Q: What does r2SCAN+rVV10 give for a surface Ga atom (bonded to 3 As, and to O of the adsorbate; 0.5 Å below the adsorbate-free surface's top heavy atom) beside intact adsorbed HCOOH on bare (110) face of GaAs (0.74 nm⁻² coverage)?
A: The d(Ga–As) is 2.44 angstrom and the Ga–O bond length to the adsorbate is 2.06 angstrom.